Calculated properties

Within DFT-r2SCAN, the (211) surface of CaLaAg2O4 (space group P4/mmm, no. 123) (remark: perhaps lowered by a distortion) is found to have a surface energy of 0.50 J/m2. The (10-11) surface of Nd14Cu2P6S7 (space group P63/mmc, no. 194) was studied in DFT-r2SCAN, where its surface energy equals 1.49 J/m2. Within DFT-r2SCAN, the (110) surface of La3Ga5O12 (space group C2, no. 5) is found to have a surface energy of 0.83 J/m2. The (310) surface of ScV4C4H (space group I4/m, no. 87) was studied in DFT-r2SCAN, where its surface energy equals 1.62 J/m2. Within r2SCAN+rVV10, the (116) surface of ZrTl3 (space group I4/mmm, no. 139) is found to have a surface energy of 0.81 J/m2. The (021) surface of Ti4O5N2 (space group P-1) was studied in DFT-r2SCAN, where its surface energy equals 1.14 J/m2. Within DFT-r2SCAN, the (100) surface of Cs2TiMo3O12 (space group P1, no. 1) is found to have a surface energy of 0.13 J/m2. Within DFT-r2SCAN, the (10-11) surface of Co4Ge3Sb6Te3 (space group R-3, no. 148) (spin polarization neglected) is found to have a surface energy of 0.80 J/m2. Within DFT-r2SCAN, the (0001) surface of SrMn2GaAs3 (space group R3m, no. 160) is found to have a surface energy of 0.42 J/m2. The (110) surface of Y2IrAlH12 (space group I-42d, no. 122) was studied in DFT-r2SCAN, where its surface energy equals 0.52 J/m2. Within r2SCAN+D4, the (0001) surface of TiS2 (space group R-3m, no. 166) is found to have a surface energy of 0.13 J/m2. The (031) surface of Hf3Zr3N8 (space group Pmmn, no. 59) was studied in DFT-r2SCAN (remark: may be polar), where its surface energy equals 1.95 J/m2. The (312) surface of MgZn4Te5 (space group I-4) was studied in DFT-r2SCAN, where its surface energy equals 0.33 J/m2. The (10-10) surface of Pt7Al3O6 (space group P-3m1, no. 164) was studied in DFT-r2SCAN, where its surface energy equals 1.63 J/m2. The (01-12) surface of Mg4P6N12Te (space group R3m, no. 160) was studied in DFT-r2SCAN (remark: may be polar), where its surface energy equals 1.86 J/m2. The (0001) surface of AgBi5Te2 (space group P-3m1, no. 164) was studied in r2SCAN+rVV10, where its surface energy equals 0.23 J/m2.